Simulation summary

When Y2Ni4Sn3 in Cmce is calculated with r²SCAN, the D(E_F) is 0.49 per eV per atom.
We ran r²SCAN+rVV10 on LaPS₄ in No. 14 and found that its energy above the convex hull is 51 meV/atom, its E_coh is 4.63 eV atom⁻¹ and its density is 3.20 g/cc.
When Li₄Ca₃Cr₂N₆ in No. 12 is calculated with r²SCAN, the net magnetic moment μ is 0.00 Bohr magnetons per atom.
We ran r²SCAN+U on CsUCl₅ in No. 15 and found that its average volume per atom is 35.0 Å³ per atom.
We ran r²SCAN on BaPdCuSn₂ in No. 119 and found that its lightness in the CIE L*a*b* color space is 72, its CIELAB red-green coordinate a* is 2, its b* is 0.00 and its metric chroma C*_ab is 2.
We ran r²SCAN on Ti3NiZn2 in P4mm and found that its average QTAIM atomic volume of Ti is 12.4 Å³, its average QTAIM atomic volume of Ni is 15.4 Å³ and its average QTAIM atomic volume of Zn is 17.1 Å³.
When Cr3N2 in R-3c is calculated with r²SCAN, the mean Cr spin magnetic moment including the spin polarization it induces is 2.25 Bohr magnetons.
When CrTiWO₆ in No. 102 is calculated with r²SCAN+U, the modulus of rigidity is 118 GPa, the Young's modulus of elasticity is 305 GPa, the Poisson's coefficient ν is 0.29, the density is 6.62 g/cc, the modulus of hydrostatic compression is 241 GPa and the universal anisotropy index A^U is 1.2.